Calculated properties

Task: estimate the r²SCAN+rVV10 result for a full inhibitor layer of butylamine (bound by BuNH2 → C4H10N* + ½ H2) on bare Mo(110) (1.54 nm² cell, 5.9 molecules per nm²).
Answer: electron work function 2.69 eV

Q: What does r²SCAN+rVV10 give for SiHCl3 adsorbed on TiN(111), with a full layer of O in the places of the next N (coverage 1.08 per nm², intact) (remark: not checked against measurements; an idealized termination)?
A: The adsorption energy, defined as E(adsorbate/surface) − E(surface) − E(free adsorbate) is -0.41 eV.

Q: What does HSE06 ΔSCF on r²SCAN+rVV10 geometries give for a surface Zn atom (bonded to 3 O, and to O of the adsorbate; 1.2 Å below the adsorbate-free surface's top heavy atom) beside reacted EtOH (split into C2H5O (on Zn) and H (on O)) on hydroxylated w-ZnO(0001) with a bridging OH coverage of 5.6 nm⁻² (0.92 nm⁻² coverage) (remark: the slab has an unscreened polarization field; the slab's own field lowers the top's lines by roughly 0.2 eV against the substrate's; its calibration, in a metal, may not carry over; other products may be lower)?
A: The Zn 2p3/2 XPS binding energy referred to the vacuum level of the surface before adsorption and calibrated to a single measured peak is 1024.21 eV.

Q: What does HSE06-D3(BJ)//r²SCAN+rVV10 give for the etch step (*Ge)(*GeH)(*Si)SiH + H2O(g) → (*Ge)(*GeH)(*Si)Si(OH) + H2(g) (H2O replacing H) on Si0.5Ge0.5(100)-(2×1), with one H on each dimer atom (at a site where one Si atom starts bonded to H at 1.49, Si at 2.36, Ge at 2.40, Ge at 2.45 Å, 1.22 nm² cell) (remark: not checked against measurements; one random arrangement of the alloy)?
A: The ΔE_ads before reaction (negative if bound) is -0.23 eV, the reaction energy from the separated reactants to the separated products is -0.48 eV, the ΔE from separated reactants to adsorbed products, prior to desorption is -0.58 eV and the desorption energy of the gaseous reaction product is 0.10 eV.